RPBE + dilute-defect thermodynamics with r²SCAN vibrations gives Ti_Si–Si_i defect pair in TiSi (Pnma) (lowest such form found) (remark: not checked against measurements) a log₁₀ of the thermal-equilibrium defect concentration per lattice site at 400 °C at exact stoichiometry of -38.0, a log10 of the equilibrium defect site fraction (per lattice site) at 400 °C, 0.2 at.% Si excess of -47.6 and a log10 of the equilibrium defect site fraction (per lattice site) at 400 °C, 0.2 at.% Ti excess of -28.3.

GGA-PBEsol gives wurtzite ZnO with Be on 25% of the cation sites ((0001) film at +1% biaxial strain, one quasi-random Zn36Be12O48 cell) (remark: the same calculation in r2SCAN+rVV10 missed its lab check) an εxx^∞ (x ⊥ c) of 4.33 and an electronic contribution-only relative permittivity ε∞,33, 3 ∥ c of 4.41.

r²SCAN-D4//ωB97X-D3(BJ) gives gaseous GaCl(NH2) (name: amidochlorogallium) (remark: not checked against measurements) a vertical IE of 8.83 eV, an adiabatic ionization energy (AIE) of 7.58 eV, a vertical electron affinity EA_v of 1.60 eV, an adiabatic electron affinity of 2.18 eV and an anion vertical detachment energy of 2.74 eV.

HSE06 hybrid DFT predicts that the arsenic–aluminum complex (As_Si–Al_Si) in alpha-quartz SiO2 (charge -1, spin 1/2, about C1 symmetry, nucleus: As with 4 O at 1.69 to 1.85 Å, part of the defect and with the most spin) (remark: this charge is never the stable one) has a quadrupole coupling constant e²qQ/h of ⁷⁵As of -120 MHz, an asymmetry of the EFG tensor of 0.11, a spin density integrated over the atom's Voronoi cell of 0.407 electrons, a net s-electron spin within the atom's projector augmented-wave sphere of 0.165 electrons, a Np↑ − Np↓ in the atom's PAW sphere of 0.100 electrons and a d-orbital spin population in the atom's PAW sphere of 0.012 electrons.

r²SCAN+rVV10 gives the reaction O-H* + SiH2(NEt2)2 → O-SiH2(NEt2)* + HNEt2 (first ligand exchange) on hydroxylated monoclinic HfO2(-111), with 2.3 terminal OH and 2.3 bridging OH per nm² (1.31 nm² cell) (remark: the reference surface relaxed to a lower form) a ZPE shift of the forward reaction barrier, from the adsorbed state of -0.11 eV, a ZPE correction to the transition state energy, referenced to the separated reactants of -0.08 eV, a ZPE correction to the adsorption energy of the unreacted adsorbed state of 0.03 eV and a zero-point energy correction to the reaction energy from the separated reactants to the separated products of 0.02 eV.

HSE06 on r²SCAN geometries predicts that an O atom (bonded to 3 In and 1 Zn; 2.80 Å from the defect) at an O vacancy holding two H (charge 0; as two H on metals; the missing O was bonded to 2 Ga and 1 Zn; nearest metals Ga at 1.7 Å, Ga at 1.9 Å, Zn at 2.0 Å, Zn at 3.8 Å and In at 3.9 Å) in amorphous-phase InGaZnO4 (remark: such values missed their lab check; a learned potential made the glass) has a ¹⁷O quadrupole coupling constant (C_Q) of -1.82 MHz.

PBEsol on HSE06 geometries gives the vacancy–gallium complex (Va_Zn–Ga_Zn) in ZnO (charge 0, spin 1/2, about C1 symmetry, nucleus: O with 3 Zn at 2.00 to 2.01 Å, with the most spin) a ¹⁷O isotropic hyperfine coupling constant of -17.1 MHz, a ¹⁷O dipolar hyperfine coupling T (A∥ = a_iso + 2T) of -57.3 MHz, a nuclear quadrupole coupling constant of ¹⁷O of -2.97 MHz and a spin density integrated over the atom's Voronoi cell of 0.400 electrons.

harmonic transition-state theory on rev-vdW-DF2 predicts that the step in which adsorbed MoHOCl3 and adsorbed H react to give adsorbed MoOCl3 and adsorbed H2 on Mo(110) (remark: this method missed its lab check on barriers; only an estimate, as no saddle converged) has a lg(kf/s⁻¹) at 200 °C, site-normalised, unit coverages of 4.4, a lg(kf/s⁻¹) at 300 °C, site-normalised, unit coverages of 6.2, a lg(kf/s⁻¹) at 400 °C, site-normalised, unit coverages of 7.5 and a base-10 logarithm of the per-site reverse rate constant in s⁻¹ at 300 °C and unit coverages of 9.9.

B2GP-PLYP-D3(BJ)//ωB97X-D3(BJ) predicts that the splitting of a free CFI3 molecule into neutral CFI2 and I fragments (remark: not checked against measurements) has a BDE at 0 K of 1.83 eV.

ωB97M-V/SMD//B3LYP-D4 gives Si–H bond cleavage in the silicon cluster model SiH(SiH3)2-H by HF2⁻ in aqueous solution (4 further explicit waters, etchant at 1 mol/L, associative path) (remark: this method missed its lab check) a gas-phase electronic energy term in the Gibbs free energy barrier ΔG‡ at 25 °C of -17.2 kJ/mol, a continuum solvation component of the Gibbs free energy barrier at 25 °C of 44.4 kJ/mol, a ΔZPE‡ at 25 °C of 2.0 kJ/mol, a thermal enthalpy contribution to the Gibbs free energy of activation at 25 °C of 0.9 kJ/mol and a ΔG‡ − ΔH‡ at 25 °C (entropic term, −TΔS‡) of 49.0 kJ/mol.

HSE06-D3(BJ)//r²SCAN+rVV10 predicts that the etch step (*N)3SiF + HF(g) + NH3(g) → (*N)2SiF2 + *NH + NH3(g) (HF breaking the Si-N back bond, with NH3 as the proton's relay) on a-Si3N4 with 4.3 NH2/nm² and 4.3 NH/nm² (at the Si that starts bonded to F at 1.61, N at 1.74, N at 1.74 and N at 1.75 Å, whose 1.74 Å bond breaks, 1.16 nm² cell) (remark: r2SCAN+rVV10 missed its lab check on barriers; a higher saddle may lie on the way; its edge-sharing tetrahedra may be unusually reactive; one patch of a glass that a learned potential made; one site of one small amorphous model; the surface is metastable, as it has a lower form) has an E(TS) − E(adsorbed reactants) of 2.27 eV, a transition-state energy relative to the separated reactants of 0.84 eV and an E(TS) − E(adsorbed products) of 2.13 eV.

ωB97X-D3(BJ) gives gaseous InEt2⁻ (singlet, anion of: diethylindium) an In Hirshfeld charge of -0.12 e and a Hirshfeld charge of each ethyl fragment of -0.44 e.

r²SCAN+rVV10 predicts that polar orthorhombic (Pca21) Hf0.5Zr0.5O2 with Yb on 18.8% of the cation sites and compensating vacancies on 4.69% of the O sites (stress-free, one quasi-random Hf13Zr13Yb6O61 cell) (remark: the polar phase is strongly distorted) has an average effective coordination number of Yb of 6.7, a mean Yb bond length of 2.272 Å, an average effective coordination number of Hf of 6.5, a mean Hf bond length of 2.125 Å, an average effective coordination number of Zr of 6.5 and a mean Zr bond length of 2.136 Å.

r2SCAN meta-GGA gives an O atom (bonded to 4 Zn; 3.13 Å from the defect) at an O vacancy (charge +2; the missing O was bonded to 4 Zn; nearest metals Zn at 1.9 Å, Zn at 2.4 Å, Zn at 2.7 Å, Zn at 2.8 Å and Ga at 3.1 Å) in amorphous Ga-Zn mixed oxide with a molar Ga-to-Zn ratio of 1:5 (remark: such values missed their lab check; a learned potential made the glass; includes a lasting rearrangement of the glass) a ¹⁷O quadrupole coupling constant (C_Q) of -2.36 MHz and an asymmetry ηQ of the quadrupole coupling tensor of 0.78.

GGA-PBEsol gives Ni_2 cluster on the clean InP(110) surface (lowest form found, including any reaction with the surface) (remark: the same calculation in r2SCAN+rVV10 missed its lab check; an atom lies within the surface; it reacts with the surface, and a lower structure may well be missing) a cluster binding energy per atom vs. separated adatoms on the surface (positive = bound) of 0.57 eV, a formation energy per atom relative to the bulk metal of 0.29 eV and an average binding energy per atom of the supported cluster, free-atom reference (positive = bound) of 5.16 eV.

RPBE ΔSCF on r²SCAN+rVV10 geometries predicts that a W atom (in Cl3W; bonded to 3 Cl, and to 2 Ru and 2 Al of the surface) of reacted WCl5 (split into Cl3W (on Al and Ru) and 2 × Cl (on Al and Ru)) on bare RuAl(110) (coverage 1.00 per nm²) (remark: not checked against measurements; other products may be lower; less sure for a transition metal in a compound) has a shift in W 4f7/2 core ionisation energy (binding energy plus adsorbate-free surface work function) relative to tungsten attached to 6 F in WF6 gas of -8.06 eV.

r2SCAN meta-GGA predicts that BaTiO3 (P4mm) (tetragonal perovskite structure, in shear on (010) along [100], other stresses relaxed) (remark: not checked against measurements; in r2SCAN the structure is unstable, or nearly so, even before it's strained; earlier instabilities weren't tested; the crystal gives way abruptly) has a critical engineering shear strain at the stress peak of 22.8 %.

scalar-relativistic LDA predicts that a single gas-phase pair of neutral Ti and Ge atoms (lowest electronic state found, relative to the separate atoms) (remark: not checked against measurements) has an E_int at R = 2 Å of -2.644 eV and an E_int at R = 2.2 Å of -3.206 eV.

HSE06-D3//r²SCAN+rVV10 gives adsorbed SO2 on Si(111):H with every surface Si site bearing one H (coverage 0.87 per nm², intact) (remark: not checked against measurements) an Ead (negative values indicate attraction to the surface) of -0.23 eV.

transition-state theory with Eckart tunneling on r²SCAN-D4//ωB97X-D3(BJ) predicts that the gas-phase reaction Hf(CH3O)(MeCp)2(CH3) + cyclo[OSiH2OSiH2] → Hf(OSiH2OSiH2CH3)(CH3O)(MeCp)2 (second reactant: a molecular model of a siloxane ring of two Si; surface modeled: silica) (remark: not checked against measurements) has a base-10 logarithm of the limiting high-pressure rate constant k∞ in cm³ molecule⁻¹ s⁻¹ at 100 °C of -20.4, a base-10 logarithm of the limiting high-pressure rate constant k∞ in cm³ molecule⁻¹ s⁻¹ at 200 °C of -19.5, a base-10 logarithm of the limiting high-pressure rate constant k∞ in cm³ molecule⁻¹ s⁻¹ at 300 °C of -18.8 and a base-10 logarithm of the limiting high-pressure rate constant k∞ in cm³ molecule⁻¹ s⁻¹ at 400 °C of -18.3.

HSE06 on r²SCAN geometries gives a Ga atom (bonded to 4 O; 2.98 Å from the defect) at interstitial H (charge -1; as a hydroxyl; nearest metals Zn at 2.5 Å, Ga at 2.5 Å, In at 2.7 Å, In at 2.8 Å and Ga at 3.0 Å) in amorphous indium gallium zinc oxide with an atomic ratio of In:Ga:Zn = 3:2:1 (remark: such values missed their lab check; a learned potential made the glass; metals trap two of the electrons, and in HSE06 such forms are almost never as stable as charge +1) a ⁷¹Ga quadrupole coupling constant (C_Q) of -15.2 MHz.

r²SCAN with a full core hole predicts that an O atom (neighbours Zn at 1.94 Å (which has 4 O), In at 2.01 Å (5 O), In at 2.10 Å (6 O), Zn at 2.19 Å (4 O); 2.2 Å from the defect) at an O vacancy (charge +2; the missing O was bonded to 2 In, 1 Ga and 1 Zn; nearest metals Zn at 2.1 Å, In at 2.4 Å, Ga at 2.5 Å, In at 2.7 Å and Zn at 3.3 Å) in amorphous indium gallium zinc oxide with an atomic ratio of In:Ga:Zn = 3:1:1 (1 eV broadening, energy scale calibrated to ZnO's measured peak) (remark: such values missed their lab check; a learned potential made the glass; includes a lasting rearrangement of the glass) has an oxygen K-edge XAS onset (0.25 Mb cross-section threshold) of 531.73 eV, a centroid energy of the O K-edge absorption spectrum between 528 and 548 eV of 538.70 eV, an E_peak (O K-edge XAS, peak 1 of 4) of 533.9 eV, an energy of the 2nd of 4 peaks in the O K-edge XANES of 536.3 eV, an E_peak (O K-edge absorption, peak 3 of 4) of 540.4 eV and an O K-edge XAS peak position (4th of 4 peaks) of 545.2 eV.

ωB97M-V//PBE0-D3(BJ) gives the gas-phase reaction Zr(N(CH3)2)4 → Zr(N(CH3)2)3(CH3N) + CH3 (remark: not checked against measurements) a reaction enthalpy ΔrH at T = 298 K of 346.8 kJ/mol.

HSE06 ΔSCF on r²SCAN geometries gives an O atom (of a hydroxyl; neighbours Zn at 1.99 Å (which has 4 O), In at 2.20 Å (6 O), In at 2.27 Å (6 O); H at 1.023 Å; 1.02 Å from the defect) at interstitial H (charge -1; as a hydroxyl; nearest metals Zn at 2.0 Å, In at 2.4 Å, In at 2.7 Å, In at 2.7 Å and In at 3.0 Å) in amorphous In-Zn mixed oxide with a molar In-to-Zn ratio of 1:1 (remark: a learned potential made the glass; metals trap two of the electrons, and in HSE06 such forms are almost never as stable as charge +1; without the cell's charged background, about 0.2 eV higher per unit of positive charge) a core-electron binding energy shift ΔCEBE of O 1s from the O mean in the defect-free film of 0.64 eV.